Within PBEsol, cubic HfSTe (F-43m) is found to have a calculated density of 6.999 g/cm³, an average nearest-neighbour interatomic distance of 2.644 Å, a lattice parameter a of 10.87 Å and an average nearest-neighbor distance at the 6-coordinate Hf site of 2.701 Å.
Within r2SCAN, triclinic V₂WSiGe₅ (P1) (-2.4% uniaxial strain along [010]) is found to have a lattice parameter a of 4.757 Å, a lattice constant b of 4.657 Å, a lattice constant c of 6.575 Å, a calculated density of 8.841 g/cm³, an average nearest-neighbour interatomic distance of 2.545 Å and a minimum first-shell distance around V of 2.538 Å.
trigonal Hf₂Ni₃Si₄ (P-3m1) (on the lattice of Ti2Ni3Si4) was studied in PBEsol, where its average DOS within approximately ±0.2 eV of the Fermi level equals 0.455 states/eV per atom.
Pt5Cu2Ni (R-3m) was studied in BEEF-vdW, where its computed band gap equals 0.00 eV.
Within r2SCAN, monoclinic MoSnS₂Se₂ (C2/m) is found to have an average DOS within approximately ±0.2 eV of the Fermi level of 0.417 states/eV per atom.
Y2Ni4In3 (P-3m1) was studied in HSE06 (remark: doubtful: it includes the strain energy of another functional's geometry), where its ΔHf equals -0.39 eV per atom.
tetragonal RbMnSb (P4/nmm) was studied in vdW-DF-C09, where its effective mass of electrons equals 1.47 m0.
trigonal ScHf₃C₂Te₂ (P-3m1) (P-3m1 order with 17% unlike pairs) was studied in rMS-RPBEl (remark: doubtful: it includes the strain energy of another functional's geometry), where its ΔHf equals -0.90 eV per atom.
Within PBEsol, monoclinic RbGaP (C2/m) (remark: doubtful) is found to have a mean clamped-ion dielectric constant of 9.725 and a direction-averaged n(0) of 3.118.
Within r2SCAN, monoclinic GeSiO₃ (P2/c) is found to have a lowest Γ-point phonon frequency excluding acoustic modes (imaginary reported as negative) of 38.94 cm^-1.
Within HISS, triclinic Hf₄CN₂ (P-1) is found to have an average DOS within approximately ±0.4 eV of the Fermi level of 0.223 states/eV per atom.
Within AM05, trigonal SrMgZnF₆ (P312) (-1% biaxial strain in the (0001) plane) is found to have a computed minimum vertical band gap of 5.497 eV.